Relaxed structures from a DFT study of Mn on In's site at the In core of the perfect 60° dislocation in InP (F-43m)

They can include metastable forms and reference structures, such as a clean host or a free molecule. Learned potentials proposed many of the starting structures, and made any amorphous part.

The defect in the dipole's cell (In287MnP288, net moment 4 μB), relaxed in r2SCAN:
576
Lattice="19.6787 -20.5315 -0.9592 23.5939 20.5315 0.4259 0 0 16.707" pbc="T T T"
P 25.831 -0.459 -0.33
P 23.948 -3.843 -0.066
In 19.062 -2.972 -0.069
In 26.36 -2.986 -0.056
P 16.719 -3.875 0.039
P 21.719 -7.253 0.123
P 29.082 -7.205 0.131
In 24.125 -6.404 0.088
P 31.546 -3.612 0.075
P 21.497 -17.539 0.217
In 23.96 -16.662 0.207
P 24.13 -14.095 0.226
In 26.578 -13.264 0.229
P 26.638 -10.678 0.19
In 21.78 -9.814 0.2
In 29.074 -9.816 0.213
In 16.914 -6.413 0.208
In 31.507 -6.255 0.184
P 11.416 -0.625 0.236
In 16.787 -16.676 0.284
P 16.941 -14.122 0.345
In 19.34 -13.239 0.268
P 19.38 -10.683 0.264
In 14.628 -9.837 0.403
P 14.556 -7.309 0.413
In 34.116 -2.904 0.411
P 12.249 -10.701 0.541
In 12.06 -3.078 0.458
In 9.826 -6.61 0.647
P 42.083 -0.465 0.596
In 37.311 0.482 0.668
P 7.411 -7.327 0.772
P 9.801 -4.123 0.806
P 34.711 -0.37 0.771
P 37.963 2.974 0.792
In 5.346 -2.935 0.936
In 33.447 4.096 0.931
In 35.864 7.317 0.896
Mn 31.804 0.7 1.003
P 31.18 3.023 1.043
P 33.445 6.596 1.004
P 6.02 -0.448 1.144
In 1.276 0.463 1.113
In 31.018 10.69 1.113
In 8.558 0.383 1.166
P 9.207 2.896 1.194
In 28.68 7.338 1.191
P 28.627 9.865 1.215
In 11.794 3.6 1.276
In 26.491 3.865 1.339
P 11.773 6.247 1.253
P 26.328 6.413 1.299
In 14.19 7.2 1.316
P 14.208 9.817 1.253
P 21.488 9.809 1.34
In 16.643 10.669 1.322
In 23.887 10.686 1.308
P 23.948 13.244 1.348
P 16.719 13.256 1.327
In 26.343 14.146 1.302
P 16.866 2.953 1.439
P 19.121 6.386 1.378
In 21.526 7.246 1.365
In 19.165 14.091 1.369
P 19.379 16.656 1.44
P 26.534 16.696 1.399
In 21.839 17.54 1.445
P 14.928 -0.554 1.466
P 24.142 2.956 1.463
In 19.275 3.82 1.467
In 17.273 0.402 1.626
P 22.199 -0.457 1.72
P 29.712 -0.309 1.682
In 24.573 0.423 1.716
P 20.295 -3.844 2.039
In 22.679 -2.985 1.997
P 27.704 -3.785 2.062
In 15.505 -3.003 2.109
In 30.133 -2.837 2.094
P 25.385 -7.237 2.187
In 20.496 -6.395 2.205
In 27.809 -6.367 2.203
In 20.339 -16.661 2.309
P 20.517 -14.102 2.349
In 22.936 -13.231 2.314
P 22.993 -10.664 2.29
P 30.276 -10.733 2.314
In 25.416 -9.814 2.271
P 18.117 -7.27 2.297
P 32.727 -7.174 2.298
P 17.913 -17.575 2.358
In 15.803 -13.225 2.446
In 18.194 -9.817 2.356
In 35.192 -6.382 2.449
P 15.81 -10.688 2.48
In 13.363 -6.473 2.515
P 13.223 -3.953 2.524
P 35.356 -3.796 2.497
In 11.049 -9.904 2.646
In 37.872 -2.997 2.569
P 11.016 -7.397 2.717
P 38.462 -0.475 2.704
In 40.944 0.435 2.681
In 6.283 -6.439 2.878
In 8.769 -3.173 2.923
In 36.93 3.938 2.902
P 6.367 -3.905 3.005
In 33.782 0.798 2.951
P 34.519 3.221 3.035
P 37.007 6.463 2.977
In 30.001 3.927 3.127
In 32.252 7.374 3.114
P 2.415 -0.43 3.193
In 4.892 0.461 3.227
P 29.898 6.465 3.231
P 32.219 9.887 3.184
P 9.517 -0.73 3.286
P 5.466 2.989 3.252
In 7.982 3.792 3.277
P 8.1 6.377 3.281
In 10.568 7.178 3.328
In 13.004 10.734 3.326
In 27.449 10.722 3.311
In 13.559 0.255 3.43
P 13.14 2.838 3.386
P 27.691 2.99 3.426
P 15.455 6.364 3.421
In 25.126 7.27 3.389
P 17.862 9.808 3.416
P 25.073 9.822 3.388
In 20.283 10.662 3.43
P 27.48 13.26 3.377
In 22.776 14.108 3.444
In 15.559 3.777 3.495
In 22.918 3.836 3.532
P 22.745 6.392 3.455
In 17.878 7.23 3.457
P 20.358 13.23 3.453
P 22.995 16.666 3.523
In 25.417 17.584 3.498
P 20.535 2.966 3.572
In 28.262 0.494 3.66
P 18.559 -0.455 3.757
P 25.894 -0.446 3.797
In 20.936 0.423 3.767
P 23.954 -3.836 4.11
In 19.062 -2.971 4.106
In 26.366 -2.975 4.11
P 16.719 -3.875 4.215
P 21.722 -7.25 4.299
P 29.091 -7.196 4.308
In 24.129 -6.399 4.263
P 31.567 -3.585 4.251
P 21.5 -17.538 4.389
In 23.962 -16.661 4.381
P 24.132 -14.093 4.401
In 26.58 -13.261 4.404
In 19.343 -13.237 4.444
P 19.382 -10.681 4.44
P 26.642 -10.674 4.366
In 21.782 -9.811 4.377
In 29.078 -9.809 4.388
In 16.914 -6.412 4.384
In 31.515 -6.233 4.361
P 11.416 -0.626 4.414
In 16.796 -16.676 4.456
P 16.946 -14.122 4.521
In 14.628 -9.835 4.58
P 14.556 -7.307 4.59
In 12.06 -3.078 4.634
In 34.159 -2.885 4.582
P 12.249 -10.695 4.72
In 9.825 -6.611 4.823
P 42.09 -0.464 4.755
In 37.379 0.456 4.804
P 7.409 -7.328 4.947
P 34.878 -0.378 4.888
P 9.8 -4.124 4.982
P 37.987 2.959 4.963
In 5.345 -2.934 5.112
In 35.86 7.324 5.082
In 33.445 4.109 5.165
P 33.442 6.608 5.199
P 6.018 -0.447 5.321
In 8.557 0.384 5.343
In 1.28 0.463 5.282
P 31.11 3.186 5.279
In 28.686 7.32 5.318
In 31.016 10.688 5.286
P 9.207 2.896 5.37
P 11.774 6.248 5.429
P 14.209 9.818 5.43
P 28.629 9.851 5.375
In 11.795 3.601 5.453
In 26.483 3.859 5.507
P 26.33 6.407 5.468
In 14.191 7.202 5.493
In 21.528 7.246 5.541
P 21.488 9.809 5.517
In 16.643 10.671 5.497
In 23.887 10.686 5.482
P 23.948 13.245 5.525
P 16.719 13.258 5.498
In 19.165 14.092 5.543
In 26.342 14.147 5.478
P 14.928 -0.553 5.642
P 16.867 2.953 5.614
P 24.135 2.953 5.628
In 19.276 3.82 5.641
P 19.122 6.387 5.554
P 19.381 16.658 5.609
P 26.533 16.697 5.576
In 21.84 17.542 5.617
In 17.273 0.402 5.802
In 24.588 0.421 5.838
P 22.209 -0.457 5.878
P 29.348 -0.431 5.874
P 20.294 -3.844 6.214
P 27.691 -3.807 6.237
In 22.678 -2.986 6.171
In 15.505 -3.001 6.285
In 30.133 -2.901 6.284
In 31.409 0.879 6.271
In 25.415 -9.82 6.447
P 25.379 -7.245 6.364
In 20.496 -6.395 6.38
In 27.801 -6.384 6.379
P 17.925 -17.573 6.531
In 20.346 -16.661 6.485
P 20.52 -14.102 6.525
In 22.938 -13.233 6.49
P 22.992 -10.667 6.466
P 30.277 -10.73 6.49
In 18.194 -9.816 6.533
P 18.117 -7.27 6.472
P 32.729 -7.17 6.474
In 15.808 -13.226 6.621
In 35.196 -6.387 6.624
P 15.811 -10.689 6.656
In 13.364 -6.47 6.692
P 13.223 -3.95 6.701
P 35.375 -3.803 6.669
In 37.889 -2.994 6.745
In 11.051 -9.896 6.825
P 11.017 -7.39 6.895
P 38.514 -0.479 6.865
In 40.975 0.434 6.853
In 6.282 -6.439 7.053
In 8.769 -3.172 7.099
In 34.023 0.692 7.081
In 36.951 3.932 7.068
P 6.366 -3.905 7.182
P 34.562 3.171 7.209
P 37.015 6.457 7.151
In 29.914 4.07 7.35
In 32.255 7.397 7.301
P 2.411 -0.428 7.37
In 4.889 0.462 7.403
P 5.466 2.99 7.427
P 29.868 6.573 7.427
P 32.219 9.906 7.365
P 9.516 -0.729 7.463
In 7.982 3.793 7.454
P 8.101 6.378 7.457
In 10.568 7.18 7.504
In 13.005 10.737 7.503
In 27.453 10.711 7.477
P 27.481 13.253 7.55
In 13.561 0.256 7.607
P 13.142 2.839 7.564
P 27.656 3.004 7.621
P 15.457 6.364 7.598
P 22.748 6.389 7.63
In 17.88 7.23 7.634
In 25.129 7.27 7.561
P 17.862 9.809 7.592
P 25.074 9.821 7.562
In 20.283 10.664 7.607
P 20.357 13.232 7.63
In 22.775 14.11 7.621
P 20.534 2.964 7.746
In 15.562 3.777 7.673
In 22.917 3.832 7.706
P 22.992 16.669 7.7
In 25.415 17.586 7.675
P 18.564 -0.455 7.929
In 20.943 0.421 7.932
In 28.078 0.487 7.908
P 25.764 -0.48 7.993
P 23.941 -3.851 8.286
In 19.061 -2.973 8.282
In 26.353 -2.996 8.286
In 24.122 -6.41 8.44
P 16.718 -3.876 8.392
P 31.578 -3.58 8.439
P 26.642 -10.675 8.543
P 21.716 -7.256 8.475
P 29.091 -7.198 8.486
In 31.518 -6.237 8.54
P 21.504 -17.538 8.568
In 16.809 -16.676 8.632
In 23.964 -16.661 8.559
P 24.133 -14.093 8.578
In 26.581 -13.262 8.581
In 19.346 -13.238 8.62
P 19.381 -10.683 8.617
In 21.781 -9.816 8.553
In 29.078 -9.812 8.566
In 16.913 -6.413 8.561
P 11.415 -0.624 8.591
P 16.951 -14.123 8.697
In 14.627 -9.838 8.756
P 14.556 -7.309 8.766
In 12.061 -3.076 8.812
In 34.194 -2.905 8.763
P 12.248 -10.701 8.895
P 42.094 -0.461 8.944
In 9.825 -6.607 9.001
In 37.465 0.439 8.984
P 7.409 -7.32 9.126
P 35.013 -0.435 9.082
P 38.006 2.957 9.135
P 9.801 -4.12 9.159
In 5.343 -2.933 9.288
In 33.448 4.083 9.31
In 35.86 7.317 9.252
P 31.087 3.212 9.427
P 33.444 6.587 9.367
P 6.013 -0.445 9.498
In 8.553 0.384 9.519
In 1.283 0.464 9.464
P 9.206 2.896 9.547
In 28.661 7.358 9.533
In 31.015 10.697 9.469
In 11.794 3.6 9.629
P 11.774 6.248 9.605
P 14.209 9.818 9.605
P 28.62 9.881 9.565
In 26.458 3.872 9.704
P 19.125 6.386 9.73
P 26.318 6.417 9.654
In 14.191 7.201 9.669
In 21.531 7.244 9.718
P 21.49 9.809 9.694
In 16.644 10.67 9.675
In 23.889 10.685 9.659
P 23.947 13.245 9.702
P 16.719 13.258 9.677
In 19.165 14.093 9.722
In 26.343 14.144 9.651
P 14.934 -0.552 9.819
P 16.872 2.953 9.792
P 24.118 2.954 9.816
In 19.282 3.819 9.82
P 19.382 16.66 9.793
P 26.531 16.696 9.752
In 21.842 17.545 9.797
P 29.318 -0.429 10.041
In 17.281 0.402 9.978
P 22.171 -0.467 10.067
In 24.535 0.421 10.05
In 22.671 -2.993 10.348
In 31.412 0.862 10.302
P 20.288 -3.85 10.391
P 27.681 -3.812 10.415
P 25.375 -7.249 10.541
In 15.506 -3.001 10.462
In 30.117 -2.901 10.455
P 22.991 -10.669 10.643
In 25.413 -9.823 10.624
P 18.113 -7.273 10.649
In 20.492 -6.4 10.558
In 27.798 -6.389 10.556
P 17.931 -17.573 10.711
In 20.351 -16.661 10.664
P 20.521 -14.103 10.703
In 22.939 -13.234 10.667
P 30.276 -10.734 10.667
In 18.193 -9.819 10.709
P 32.728 -7.175 10.652
In 15.807 -13.229 10.795
P 15.81 -10.691 10.832
In 35.197 -6.396 10.808
In 13.365 -6.47 10.868
P 13.224 -3.95 10.877
P 35.375 -3.814 10.868
In 37.889 -2.997 10.931
In 11.051 -9.898 10.999
In 40.984 0.433 11.05
P 11.017 -7.391 11.07
P 38.528 -0.485 11.081
In 6.281 -6.434 11.232
In 34.007 0.686 11.167
In 36.95 3.927 11.23
In 8.769 -3.171 11.276
P 37.014 6.453 11.322
P 6.366 -3.9 11.358
P 34.561 3.16 11.364
In 29.915 4.051 11.534
In 32.258 7.388 11.468
P 32.22 9.898 11.538
P 9.517 -0.728 11.639
P 2.405 -0.427 11.556
In 4.885 0.461 11.584
P 5.464 2.989 11.607
In 7.98 3.791 11.632
P 8.1 6.376 11.634
P 29.871 6.56 11.607
P 13.142 2.838 11.739
In 10.567 7.177 11.681
P 25.072 9.823 11.744
In 13.004 10.732 11.679
In 27.446 10.726 11.668
P 27.479 13.263 11.731
In 13.563 0.256 11.782
P 27.652 3.005 11.802
In 15.563 3.776 11.848
P 15.458 6.364 11.773
P 22.745 6.39 11.812
In 17.881 7.23 11.81
In 25.125 7.271 11.752
P 17.863 9.809 11.769
In 20.284 10.665 11.783
P 20.357 13.234 11.809
In 22.775 14.112 11.799
P 20.536 2.965 11.932
In 22.919 3.834 11.902
P 22.99 16.671 11.881
In 25.415 17.585 11.853
P 18.561 -0.455 12.114
In 20.938 0.422 12.13
In 28.084 0.494 12.098
P 25.768 -0.477 12.175
P 23.938 -3.851 12.463
In 19.061 -2.973 12.461
In 26.348 -2.995 12.466
In 24.12 -6.411 12.617
P 16.718 -3.876 12.569
P 31.561 -3.592 12.608
In 23.96 -16.663 12.739
P 26.64 -10.678 12.72
In 21.779 -9.817 12.73
In 29.076 -9.816 12.743
P 21.714 -7.257 12.652
P 29.086 -7.203 12.662
In 16.913 -6.413 12.738
In 31.512 -6.246 12.716
P 21.498 -17.539 12.751
In 16.807 -16.677 12.805
P 24.131 -14.095 12.756
In 26.579 -13.265 12.759
In 19.344 -13.239 12.796
P 19.38 -10.684 12.793
P 11.417 -0.623 12.765
P 16.948 -14.123 12.873
In 14.628 -9.837 12.931
P 14.556 -7.309 12.942
In 34.162 -2.916 12.945
In 12.061 -3.076 12.988
P 12.248 -10.7 13.07
P 42.08 -0.461 13.147
In 9.826 -6.608 13.177
P 34.922 -0.417 13.232
In 37.414 0.446 13.164
P 7.41 -7.322 13.301
P 9.801 -4.121 13.335
P 38 2.957 13.304
In 35.861 7.318 13.422
In 5.345 -2.933 13.467
In 33.46 4.082 13.464
P 33.446 6.585 13.537
P 31.106 3.205 13.604
In 31.016 10.695 13.641
P 6.017 -0.446 13.675
In 8.556 0.384 13.696
In 1.274 0.463 13.653
P 9.206 2.896 13.724
In 28.667 7.348 13.713
P 28.623 9.874 13.743
In 11.795 3.6 13.805
P 11.774 6.247 13.782
P 26.324 6.41 13.837
In 14.191 7.199 13.845
P 14.21 9.815 13.781
In 23.886 10.688 13.838
In 26.342 14.147 13.834
In 26.49 3.863 13.912
P 19.122 6.387 13.908
In 21.527 7.246 13.898
P 21.488 9.81 13.871
In 16.644 10.668 13.854
P 23.947 13.246 13.878
P 16.719 13.256 13.861
In 19.165 14.094 13.903
P 26.532 16.698 13.93
P 14.93 -0.553 13.997
P 16.868 2.953 13.97
P 24.14 2.957 14.004
In 19.277 3.82 13.999
P 19.377 16.661 13.982
In 21.838 17.545 13.979
P 29.313 -0.438 14.22
In 17.275 0.402 14.159
P 22.199 -0.457 14.256
In 24.572 0.426 14.251
In 22.675 -2.987 14.528
P 20.292 -3.846 14.569
P 27.678 -3.812 14.59
In 15.506 -3.002 14.639
In 30.116 -2.908 14.632
In 31.335 0.917 14.635
P 25.374 -7.25 14.718
In 20.495 -6.396 14.735
In 27.795 -6.389 14.732
In 20.336 -16.663 14.844
In 22.934 -13.236 14.845
P 22.989 -10.67 14.82
P 30.276 -10.735 14.845
In 25.411 -9.824 14.801
P 18.116 -7.27 14.827
P 32.727 -7.179 14.827
P 17.908 -17.574 14.895
P 20.515 -14.105 14.881
In 18.194 -9.816 14.886
In 15.809 -13.223 14.971
P 15.811 -10.687 15.009
In 13.366 -6.47 15.045
In 35.191 -6.389 14.987
P 13.224 -3.95 15.054
P 35.356 -3.802 15.051
In 37.869 -2.991 15.113
In 11.055 -9.897 15.175
P 11.018 -7.391 15.247
In 40.931 0.436 15.238
P 38.441 -0.465 15.286
In 34.03 0.733 15.33
In 6.283 -6.439 15.409
In 36.965 3.942 15.398
P 6.367 -3.905 15.535
In 8.77 -3.173 15.453
P 34.573 3.191 15.535
P 37.016 6.464 15.497
In 32.263 7.395 15.639
P 2.414 -0.43 15.731
P 32.223 9.904 15.712
P 9.517 -0.73 15.816
In 4.891 0.461 15.76
P 5.466 2.989 15.784
In 7.981 3.791 15.809
In 29.987 4.055 15.754
P 8.1 6.376 15.812
P 29.883 6.56 15.788
In 27.45 10.718 15.847
P 13.141 2.838 15.917
In 10.567 7.176 15.858
In 25.126 7.275 15.926
P 17.862 9.807 15.947
P 25.072 9.826 15.92
In 13.004 10.729 15.855
P 27.481 13.257 15.909
In 13.56 0.255 15.96
P 27.716 2.981 15.988
In 15.56 3.776 16.026
P 15.455 6.364 15.951
P 22.746 6.391 15.988
In 17.878 7.229 15.987
In 20.283 10.662 15.96
P 20.359 13.23 15.985
In 22.776 14.108 15.976
In 25.416 17.584 16.031
P 20.534 2.966 16.106
In 22.917 3.834 16.076
P 22.994 16.667 16.056
P 18.562 -0.454 16.29
In 20.939 0.423 16.305
In 28.184 0.456 16.37
